Computed values

* α-cristobalite SiO2(101) with 4.9 single silanols per nm², etch step (*O)3SiF + H2O(g) → (*O)2SiF(OH) + *OH (H2O breaking the Si-O back bond; biaxially strained by -2%), 1.57 nm² cell: HSE06-D3(BJ)//r²SCAN+rVV10 (remark: r2SCAN+rVV10 missed its lab check on barriers; a higher saddle may lie on the way) energy barrier from the adsorbed reactants to the transition state 1.86 eV, transition-state energy relative to the separated reactants 1.19 eV, reverse barrier height 1.15 eV
* β-Si₃N₄(0001) with a mixed termination of 6.0 NH₂ nm⁻² and 6.0 NH nm⁻², etch step (*N)2(*NH)Si(OCH3) + HF(g) + H2O(g) → (*N)2SiF(OCH3)···*NH2 + H2O(g) (HF adding across the Si-N back bond (to *NH), with H2O as the proton's relay), A_cell = 1.50 nm²: HSE06-D3(BJ)//r²SCAN+rVV10 with a CCSD(T) cluster correction (remark: r2SCAN+rVV10 missed its lab check on barriers) energy barrier from the adsorbed reactants to the transition state 1.43 eV, transition-state energy relative to the separated reactants 0.14 eV, ΔE_overall (maximum of later-state minus earlier-state energy, incl. desorption) 1.68 eV